First-principles data

| compound | case | functional | remark | nuclear quadrupole coupling constant C_Q of ¹⁷O [MHz] | electric field gradient asymmetry parameter |
|---|---|---|---|---|---|
| a-InGaZnO4 obtained at a quenching rate of 3 K ps⁻¹ | O atom (neighbours Zn at 1.84 Å (which has 4 O), Ga at 1.88 Å (5 O), In at 2.14 Å (6 O); 2.32 Å from the defect) at an O vacancy (charge 0; the missing O was bonded to 1 In, 1 Ga and 2 Zn; nearest metals Ga at 1.6 Å, Zn at 1.9 Å, Zn at 2.5 Å, In at 2.5 Å and Ga at 3.5 Å) | DFT (r2SCAN) | such values missed their lab check; a learned potential made the glass | -2.81 | 0.68 |